Simulation summary

formula	symmetry	case	functional	remark	result
α-cristobalite SiO2(101) with 4.9 single silanols per nm²	-	etch step (*O)3Si(NH2) + HF(g) + H2O(g) → (*O)3SiF + H2O(g) + NH3(g) (HF replacing NH2, with H2O as the proton's relay), 1.63 nm² cell	r²SCAN+rVV10	not checked against measurements	ΔE_ads of the co-adsorbed reactant pair (negative if favorable) -1.36 eV; ΔE (separated reactants → separated products) -0.62 eV; E(separated products) − E(separated reactants) at the best site found -0.73 eV; energy of the adsorbed products relative to the separated reactants -1.93 eV; total desorption energy of the two gaseous products 1.30 eV
reaction Ti(CH3CH(CH3)O)4(g) + 2 SiCl4(g) + 2 H2(g) → TiSi2(s) + 4 CH3C(CH3)O(g) + 8 HCl(g)	-	-	r²SCAN+rVV10//rev-vdW-DF2	this method missed its lab check, putting depositions too far uphill	electronic reaction energy ΔEr 12.46 eV; reaction Gibbs energy at 200 °C with all gaseous species at partial pressures of 1 bar 6.43 eV; reaction Gibbs energy at 300 °C with all gaseous species at partial pressures of 1 bar 5.31 eV; reaction Gibbs energy at 400 °C with all gaseous species at partial pressures of 1 bar 4.20 eV
Cd₃In	Pm3̄m	r2SCAN structure	r²SCAN + Boltzmann transport with a constant mean free path	this method missed its lab check; the lattice has imaginary phonons at 295 K in one or more functionals; the bands' parts of the mean Hall coefficient nearly cancel, so unequal scattering could change even its sign	ordinary RH at 295 K (low-field limit, negative if electron-like) -0.210 ×10⁻¹⁰ m³/C
oxygen vacancy in amorphous InGaZnO₄ (cooling rate 270 K/ps)	-	168-atom sample no. 5	DFT (r2SCAN)	a learned potential made the glass; not checked against measurements	average site energy over all O sites, referenced to the lowest-energy configuration found, q = +2, local relaxation only 1.02 eV; standard deviation of the energy among all O sites at charge state +2 after local relaxation only 0.62 eV
formation of the SH⁺ fragment ion via e⁻ + As(SH) → As + SH⁺ + 2e⁻ in the gas phase	-	-	B2GP-PLYP-D3(BJ)//ωB97X-D3(BJ)	not checked against measurements	thermodynamic threshold (T = 0 K) 12.73 eV
solution-phase equilibrium C₂H₈N₂ + [Hg(H₂O)₆]²⁺ ⇌ [Hg(C₂H₈N₂)(H₂O)₃]²⁺ + 3 H₂O (solvent: water)	-	ligand, in any protonation state: ethylenediamine	r²SCAN-D4/SMD//B3LYP-D4 with no outer waters	the same calculation in ωB97M-V/SMD missed its lab check; the method's mean absolute error on like measurements is 8.8 log units	log10 K_assoc at T = 25 °C 17.2
Cp-covered Rh(111)	-	1.57 nm² cell	rev-vdW-DF2	not checked against measurements; a forced packing, past saturation	average formation energy per adsorbate at a coverage of 3.8 nm⁻², relative to gas-phase CH₄ and H₂ 4.76 eV
amorphous TiO2 with 4.1 OH per nm²	-	H2 adsorbed on a full inhibitor layer of butanethiol (bound by BuSH + OH* → C4H9S* + H2O; 2.7 per nm²), 1.46 nm² cell	transition-state theory on rev-vdW-DF2//r²SCAN+rVV10	r2SCAN+rVV10 missed its lab check on layers' densities and losses; one patch of a glass that a learned potential made	Ea(molecular desorption, 250 °C) in the Arrhenius rate law 0.03 eV; base-10 logarithm of the rate constant for desorption of the intact molecule in s⁻¹ at 150 °C 12.5; base-10 logarithm of the rate constant for desorption of the intact molecule in s⁻¹ at 250 °C 12.6; base-10 logarithm of the rate constant for desorption of the intact molecule in s⁻¹ at 350 °C 12.6; base-10 logarithm of the rate constant for desorption of the intact molecule in s⁻¹ at 450 °C 12.6
Al	Fm-3m	Ni on Al's site	r²SCAN + defect scattering theory	-	Δρ0/c in the dilute limit 2.11 μΩ cm per at.%
Sc-doped, O-deficient tetragonal Hf₀.₅Zr₀.₅O₂ (P42/nmc) with Sc on 12.5% of cation sites and compensating vacancies on 3.12% of O sites	-	clamped to the polar phase's (111) plane at 0% biaxial strain, in its own lowest orientation, one quasi-random Hf14Zr14Sc4O62 cell	HSE06 on r²SCAN+rVV10 geometries	not checked against measurements	calculated band gap Eg (counting any defect levels) 5.7 eV
dissociative attachment process e + CH₂ → H⁻ + CH in the gas phase	-	-	CCSD(T)//ωB97X-D3(BJ)	not checked against measurements	thermodynamic threshold (T = 0 K) 3.56 eV
vacuum-separated Hf₀.₅Zr₀.₅O₂ (101) slab containing 4 cation planes and constructed from the non-centrosymmetric orthorhombic structure (space group Pca2_1)	-	polar axis c, Hf and Zr in alternate planes, with 3 H2O taken up on each face and 1 × (H⁺ taken off on the positive face and H⁺ added on the negative face) per 37 Å² cell	r²SCAN+rVV10	not checked against measurements	average cation–H₂O bond length for 1-fold coordinated H₂O on the negative polar surface 2.35 Å; mean atoms-in-molecules (AIM) charge of H₂O linked to 1 cation on the negatively poled face 0.00 e
3C-SiC:Bi (F-43m, 0.926% of Si sites, [Bi] = 4.5×10²⁰ cm⁻³)	-	periodic array of neutral dopants, at the undoped r2SCAN lattice, no spin-orbit coupling	TASK on r²SCAN geometries	the same calculation in HSE06 missed its lab check	calculated dopant-induced band-gap change ΔEg between host-derived band edges -0.004 eV
2×1-reconstructed Si(100) with OH and H sharing each dimer and no alternation of the OH side along the row	-	reaction O-H* + O-Si(SiCl3)Cl2* → (O)2Si(SiCl3)Cl* + HCl (later ligand exchange; following O-H* + Si2Cl6 → O-Si(SiCl3)Cl2* + HCl; the grafted Si is bonded to one O of the surface; SiCl3 = trichlorosilyl), 1.18 nm² cell	ωB97M-V//r²SCAN+rVV10 with a CCSD(T) cluster correction	r2SCAN+rVV10 missed its lab check on barriers; may be largely strain	reaction barrier 1.12 eV; reverse reaction barrier relative to the adsorbed product state 0.48 eV
BH₂/Ru(0001) with 2.5 acac nm⁻² preadsorbed	-	1.59 nm² cell, acac: acetylacetonate	r²SCAN+rVV10//rev-vdW-DF2	the same calculation in rev-vdW-DF2 missed its lab check on clean surfaces; the clean surface's cell may differ in width	shift in adsorption energy vs. the clean surface (positive if weaker) 0.49 eV
clean m-HfO₂(1̄11)	-	intact adsorbed AlEt3, coverage 0.76 per nm²	r²SCAN on r²SCAN+rVV10 geometries	-	ΔE_vac relative to the adsorbate-free surface -0.05 eV
Si–Si bond oxidation in SiH(SiH₃)F-SiH₃ (Si cluster model) by aqueous HO₂⁻	-	3 further explicit waters, etchant at 1 mol/L, multistep oxidation	PBE0-D3(BJ)/SMD//B3LYP-D4	this method missed its lab check; no saddle was found, so a constrained structure stands in for it	first transition-state free energy referenced to the reactants at infinite separation (silicon–oxygen bond formation, 25 °C) 25.1 kJ mol⁻¹
Pd₅ZnP	P4/mmm	-	DFT (r2SCAN)	not checked against measurements	fraction of the Fermi surface area on open sheets 71 %; closed hole pocket share of the Fermi surface area 24 %; closed electron pocket share of the Fermi surface area 4 %
a-Ga-Zn-O (cation ratio Ga:Zn = 1:1)	-	O atom (bonded to 2 Ga and 2 Zn; 2.53 Å from the defect) at an O vacancy holding two H (charge 0; as two H on metals; the missing O was bonded to 2 Ga and 2 Zn; nearest metals Ga at 1.9 Å, Zn at 2.3 Å, Zn at 2.7 Å, Zn at 3.0 Å and Ga at 3.0 Å)	DFT (r2SCAN)	such values missed their lab check; a learned potential made the glass	¹⁷O C_Q -3.50 MHz; electric field gradient asymmetry parameter 0.69
the reaction NH* + O* → OH* + N* on Si-terminated TaSi2(10-12)	-	-	harmonic transition-state theory on optB88-vdW//rev-vdW-DF2	the same calculation in rev-vdW-DF2 missed its lab check on barriers; the surface itself rearranges	log10 of the forward rate constant in site⁻¹ s⁻¹ at 200 °C and unit coverages 0.2; log10 of the forward rate constant in site⁻¹ s⁻¹ at 300 °C and unit coverages 2.4; log10 of the forward rate constant in site⁻¹ s⁻¹ at 400 °C and unit coverages 4.0; log₁₀(k_−1/s⁻¹), reverse step, per site with θ = 1 for each reacting adsorbate, T = 300 °C 11.2
GaN	-	Ga monovacancy, net spin 0 μB at charge +1 and 1 μB at charge 0, in a metastable form at charge 0	HISS	the spin is unsure; may be a broken-symmetry spin state; such values missed their lab check	relaxation energy in charge state +1, from the equilibrium geometry of charge state 0 0.73 eV; Huang-Rhys parameter for charge state +1, from the relaxed geometry of charge state 0 18; effective harmonic phonon energy of the q = +1 potential energy curve in the +1/0 configuration coordinate diagram 36 meV; relaxation energy in charge state 0, from the equilibrium geometry of charge state +1 0.72 eV; Huang-Rhys parameter for charge state 0, from the relaxed geometry of charge state +1 17; effective harmonic phonon energy of the q = 0 potential energy curve in the +1/0 configuration coordinate diagram 37 meV
the gas-phase dissociative electron attachment e⁻ + InH2(OiPr) → InH2 + OiPr⁻	-	-	B2GP-PLYP-D3(BJ)//ωB97X-D3(BJ)	not checked against measurements	thermodynamic threshold (T = 0 K) 1.71 eV
NiAl	Pm3̄m	freestanding 1.82-nm-thick (110)-oriented thin film, 9 atomic layers, with 8.6 H atoms/nm² adsorbed in an ordered layer on the top face, 300 K, current along [001], by projection on atomic spheres	DFT (r2SCAN)	-	fraction of the ballistic conductance carried by layer 6 from the top (Al/Ni) 11.6 %; fraction of the ballistic conductance carried by layer 7 from the top (Al/Ni) 11.9 %; fraction of the ballistic conductance carried by layer 8 from the top (Al/Ni) 12.3 %; fraction of the ballistic conductance carried by layer 9 from the top (Al/Ni) 14.1 %
a-Ga-Zn-O (cation ratio Ga:Zn = 5:1)	-	O atom (bonded to 3 Ga at 1.84 to 2.02 Å), defect-free, quenched sample 1	r²SCAN with semicore states	such values missed their lab check; a learned potential made the glass	¹⁷O C_Q -5.36 MHz